| Compound | Symmetry | Theory | Result |
|---|---|---|---|
| NaAgCO3 | C2/c | r2SCAN meta-GGA | calculated band-gap energy 2.42 eV |
| KSr2PuO6 | P21/c | r2SCAN+U | EFG Vzz (K) -2.72 ×10²¹ V/m²; electric field gradient asymmetry η at the potassium nucleus 0.16; magnitude of the K quadrupole coupling constant 3.96 MHz; highest pure quadrupole resonance frequency of potassium 1.99 MHz; EFG Vzz (Sr) 6.91 ×10²¹ V/m²; electric field gradient asymmetry η at the strontium nucleus 0.81 |